When the (101) surface of Ca7Ge3N2 (I4/mmm) is calculated with DFT (r2SCAN) (remark: perhaps lowered by a distortion), the surface formation energy is 0.6 J/m².
When Hf$_3$Ta$_2$Ge$_3$ (0001) (P6$_3$/mcm) is calculated with DFT (r2SCAN), the surface formation energy is 2.1 J/m².
We ran r2SCAN+rVV10 on Dy$_3$Sb$_2$Se (010) (Immm) and found that its surface formation energy is 0.8 J/m².
When LaBiO$_3$ (11$\bar{2}$0) (R3c) is calculated with DFT (r2SCAN), the surface formation energy is 0.6 J/m².
We ran DFT (r2SCAN) on NdMg$_{12}$ (111) (I4/mmm) and found that its surface formation energy is 0.8 J/m².
When the (011) surface of Tl2SeS (Fmmm) is calculated with DFT (r2SCAN), the surface formation energy is 0.2 J/m².
When Pd$_7$Ag$_6$ (0001) (R$\bar{3}$m) is calculated with DFT (r2SCAN), the surface formation energy is 1.1 J/m².
When the (0001) surface of Ba4O3 (R-3m) is calculated with r2SCAN+rVV10, the surface formation energy is 0.6 J/m².
When CaCu$_2$O$_4$ (211) (I4$_1$/a) is calculated with DFT (r2SCAN), the surface formation energy is 1.4 J/m².
When Hf$_2$TiO$_6$ (110) (Pbcn) is calculated with DFT (r2SCAN), the surface formation energy is 1.4 J/m².
When K$_2$MgSnTe$_4$ (100) (I$\bar{4}$2m) is calculated with r2SCAN+rVV10, the surface formation energy is 0.3 J/m².
When Li$_3$Tm$_4$Te$_8$ (10$\bar{1}$1) (P$\bar{3}$m1) is calculated with r2SCAN+rVV10, the surface formation energy is 0.5 J/m².
When CaZn$_{15}$Si$_8$O$_{40}$ (11$\bar{1}$) (P1) is calculated with DFT (r2SCAN) (remark: may be polar), the surface formation energy is 1.0 J/m².
We ran DFT (r2SCAN) on Lu$_8$Y$_7$ScO$_{24}$ (20$\bar{2}$1) (P$\bar{3}$m1) and found that its surface formation energy is 1.5 J/m².
When Mn$_2$CoSn (103) (Imm2) is calculated with DFT (r2SCAN), the surface formation energy is 1.1 J/m².
When the (010) facet of lithium manganese arsenate (LiMnAsO$_4$) (Pnma) is calculated with r2SCAN+U, the surface formation energy is 0.8 J/m².
We ran DFT (r2SCAN) on Mg$_2$GaSbN$_4$ (010) (Pc) and found that its surface formation energy is 1.4 J/m².
When Sc$_4$TeS$_2$ (023) (Cmcm) is calculated with DFT (r2SCAN), the surface formation energy is 0.9 J/m².
As measured, TiO2 (rutile, P42/mnm) has a mean surface energy of 2.2 J/m² (calorimetry). When titanium dioxide-II (221) (Pbcn) is calculated with DFT (r2SCAN), the surface formation energy is 1.2 J/m².
When the (0001) facet of thallium tungstate (Tl$_2$WO$_4$) (P$\bar{3}$m1) is calculated with DFT (r2SCAN) (remark: may be polar), the surface formation energy is 0.4 J/m².
When Sc$_4$CoGe$_8$ (113) (Pmm2) (non-spin-polarized) is calculated with DFT (PBEsol), the surface formation energy is 1.1 J/m².
We ran r2SCAN+rVV10 on Cd$_4$Te$_2$SeS (001) (I$\bar{4}$2m) and found that its surface formation energy is 0.5 J/m².
When the (40-1) surface of Ca2CdAs2 (Cm) is calculated with DFT (r2SCAN) (remark: may be polar), the surface formation energy is 0.8 J/m².
We ran DFT (r2SCAN) on the (120) surface of Pt5In2 (Cccm) and found that its surface formation energy is 1.3 J/m².
We ran DFT (r2SCAN) on Ti$_8$Ru$_7$Al$_{15}$ (010) (Imm2) and found that its surface formation energy is 2.1 J/m².
We ran DFT (r2SCAN) on GdNi$_5$ (0001) (P6/mmm) and found that its surface formation energy is 2.2 J/m².
When the (010) surface of La3Si2O (Cmmm) is calculated with r2SCAN+rVV10, the surface formation energy is 0.8 J/m².
We ran DFT (LDA) on the (10-11) surface plane of hexagonal NdNi6Ge4 (neodymium nickel germanide) (P-6m2, No. 187) (without spin polarization) and found that its surface formation energy is 1.7 J/m².
When the (10-14) surface of NaSmTe2 (R-3m) is calculated with r2SCAN+rVV10, the surface formation energy is 0.5 J/m².
When Sn$_4$As$_3$ (10$\bar{1}$4) (R$\bar{3}$m) is calculated with DFT (r2SCAN), the surface formation energy is 0.4 J/m².
When inverse spinel nickel ferrite (211) (Imma) is calculated with DFT (r2SCAN) (remark: may be polar), the surface formation energy is 1.5 J/m².
We ran r2SCAN+rVV10 on ordered KTe$_{0.5}$S$_{1.5}$ (11$\bar{2}$0) (P$\bar{3}$) and found that its surface formation energy is 0.3 J/m².